Simulation summary

We ran r2SCAN meta-GGA on Sb6S4Te5 (space group C2/m, no. 12) (remark: doubtful: it includes the strain energy of another functional's geometry) and found that its energy of formation is -0.13 eV per atom.
When Ge2Si (space group P2/m, no. 10) is calculated with r2SCAN meta-GGA, the energy of formation is 0.01 eV per atom.
We ran rVV10 on Pt2PdTe3Se3 (space group P31m, no. 157) and found that its energy of formation is -0.32 eV per atom.
When BaCa3Pd2O6 (space group C2, no. 5) is calculated with vdW-DF-cx, the energy of formation is -2.32 eV per atom.